r2SCAN gives Cd4GeSiO8 (space group P2/m) an a-axis length of 5.489 Å, a cell length b of 2.976 Å and a c of 9.638 Å.

PBEsol gives the (1 1 0) facet of calcium pyrotantalate (Ca$_2$Ta$_2$O$_7$) (space group No. 12) (slab thickness = 10.9 Å) an electron affinity (EA) of 2.44 eV.

HSE06 predicts that the Cd$_{In}$ defect in TiAgZnIn (space group No. 99) (1 in every 8 substituted) has an energy of substitution of 0.18 eV.

TASK predicts that InGa$_4$PAs$_4$ (space group No. 44) has a theoretical E$_g$ (direct) of 1.432 eV.

GW (G0W0 from PBE) predicts that the (10$\bar{1}$0) facet of NaSrBi (space group No. 189) (slab thickness = 14.4 Å) has a theoretical E$_g$ (direct) of 0.726 eV.

PET-MAD-S 1.6 (machine-learned potential) gives LaY$_5$AsP$_5$ (space group No. 1) a Hill-averaged shear modulus G$_H$ of 56.28 GPa, a Young's modulus E in the Hill approximation of 136.5 GPa, a largest normal-mode wavenumber at the simulation cell's Brillouin-zone center of 290.0 cm^-1, an E$_{mix}$ (ref. LaY$_5$As$_6$ and LaY$_5$P$_6$, both C2/m) of -0.363 meV per atom, a Poisson's ratio (Hill) of 0.212 and a polycrystalline longitudinal sound velocity of 5.738 km/s.

HSE06 predicts that the (0 1 0) facet of Mg$_2$RhNiSb$_2$ (space group No. 72) (slab thickness = 18.6 Å) has a theoretical energy gap of 0.00 eV.

r²SCAN+D3(BJ) gives a neutral O interstitial in PtTiNb2S8 (space group P3m1) (36-atom cell, from the pure elements) an E$_f$ of -0.31 eV.

r2SCAN predicts that the (1 0 0) facet of Y$_2$RhAl$_4$Ge$_2$ (space group No. 139) (slab thickness = 4.2 Å) has a surface formation energy of 1.42 J m-2.

PBEsol gives the (11$\bar{2}$0) facet of FeIr$_2$ (space group No. 164) (slab thickness = 5.3 Å) an E$_{vac}$ − E$_F$ of 4.92 eV.

HSE06 predicts that Ti substituting for Sc in Sc2In2AlN5 (space group R-3m) (1 in 8) (remark: doubtful: a missing or small moment may come from starting with too little spin, or none) has a theoretical maximum bandgap in the neighbourhood of the Fermi energy of 2.027 eV, a total spin moment m$_s$ of the cell of 0.000 μ_B and a maximum spin magnetic moment on a single atom of 0.000 μ_B.

MS-PBEl gives the Au$_{Ag}$ defect in Ba$_3$MgAg$_2$ (space group No. 123) (1 in every 8 substituted) a density of electronic states g(E) within roughly 0.4 eV on either side of the Fermi level of 0.873 states/eV per atom.

HSE06 gives the P$_{N}$ defect (next to 4 Ti) in ZrTi$_2$N$_2$O$_3$ (space group No. 12) (1 in every 12 substituted) an a-axis length of 10.22 Å, a cell length b of 3.968 Å, a c of 9.981 Å, an average nearest-neighbor distance at the 4-coordinate dopant site of 2.398 Å and a relative change in volume per atom of 2.636 %.

HISS gives the (0 0 1) facet of manganese disilicide (MnSi$_2$) (space group No. 139) (slab thickness = 7.3 Å) a theoretical energy gap of 0.00 eV.

r2SCAN predicts that the (0 0 1) facet of CaAuIn$_2$ (space group No. 63) (slab thickness = 11.3 Å) has a surface formation energy of 1.00 J m-2.

PBEsol predicts that Mn$_4$Al$_3$Zn (space group No. 139) has an E$_f$ of -0.15 eV per atom.

PET-OMat-S (machine-learned potential) predicts that Hf$_5$NbC$_3$ (space group No. 157) has an E$_f$ of -0.66 eV per atom.

HSE06 gives Pt$_2$CuAl (space group No. 139) a theoretical energy gap of 0.00 eV.

SevenNet-l3i5 (machine-learned potential) predicts that La$_3$Cu (space group No. 123) (remark: doubtful: it relaxed to a cell whose proportions differ from the given one's by over 8%) has a c$_{44}$ of 6.90 GPa, a Poisson's ratio (Hill) of 0.388, a polycrystalline longitudinal sound velocity of 2.690 km/s, a transverse elastic wave velocity in the polycrystal of 1.152 km/s and a Θ$_D$ (elastic) of 123.2 K.

SOGGA predicts that Se substituting for Sb in LiMnSb (space group P4/nmm) (1 in 8) (remark: doubtful: it includes the strain energy of another functional's geometry) has an energy of substitution of -0.80 eV.

HSE06+D3(BJ) gives a neutral H interstitial in WMoS4 (space group P-6m2) (24-atom cell, from the pure elements) (remark: doubtful: it includes the strain energy of another functional's geometry) an E$_f$ of 1.85 eV.

HSE06 predicts that the neutral V$_{Ba}$ defect in Ba$_2$CN$_2$I$_2$ (space group No. 12) (calculated in a cell of 28 atoms) has a theoretical maximum bandgap in the neighbourhood of the Fermi energy of 3.546 eV, a theoretical HOMO-LUMO gap of 0.736 eV, a total spin moment m$_s$ of the cell of 2 μ_B and a maximum spin magnetic moment on a single atom of 0.376 μ_B.

HSE06 predicts that the Ru$_{Ti}$ defect (site 1 of 2) in hexagonal barium titanium oxide (space group No. 194) (1 in every 6 substituted) has a total spin moment m$_s$ of the cell of 2 μ_B and a maximum spin magnetic moment on a single atom of 1.494 μ_B.

rev-vdW-DF2 gives ZnGa$_2$Se$_2$S$_2$ (space group No. 6) a crystallographic density D$_x$ of 4.622 g/cc, a mean nearest-neighbor separation of 2.375 Å, an a-axis length of 6.563 Å, a cell length b of 3.788 Å, a c of 12.54 Å and an angle between the a and c axes of the conventional cell of 100.2 deg.